DFT results

Formula; Space group; System; Method; Remark; Result; experiment
Na3BiO4; P2/c; -; r²SCAN; -; heat of formation -1.6 eV/atom; formation enthalpy -288 kcal/mol (298 K)
Au3Ag7Sn; P3m1; neutral Sn self-interstitial, 33 atoms per supercell, pure elements as reference; HSE; doubtful: it includes the strain energy of another functional's geometry; E_form -0.4 eV; -
InGaTe3; C2; (100) face, t_film = 12.8 Å; HSE; -; IP 5.1 eV; -
Zr3S4Se2; P-3m1; P atom occupying a Se lattice site, 1 out of 14; rVV10; -; energy of substitution 2.0 eV; -